Crystal	Space group	Case	Functional	Remark	Defect formation energy [eV]
ordered Sn₀.₆Ge₀.₁Si₀.₃	R3m	V_Sn⁰ defect (site 1 of 6), 30-atom cell, from the pure elements	mBEEF	doubtful: it includes the strain energy of another functional's geometry	2.78
CaInAlS₄	Cmcm	In_Al⁰ defect, 28-atom cell, from the pure elements	PBEsol	-	1.43